- magnesium silicon nitride (MgSiN2) (P3m1), (11-20) facet, 10.8 Å film: DFT-PBEsol mean nearest-neighbour distance 1.770 angstrom, slab thickness d between the centres of the outermost atoms 9.923 angstrom, shortest interatomic distance 1.630 angstrom
- SnSi3S4Se4, isolated sheet: HSE06@PBE calculated bandgap 0.88 eV
- TiSi4C5 (R3m): DFT (LDA) calculated largest gap near EF 0.855 eV, calculated energy gap between occupied and unoccupied states 0.855 eV
- Sn8AuPd(010) surface (C222), 17.3 Å film: vdW-DF-cx electron work function 3.93 eV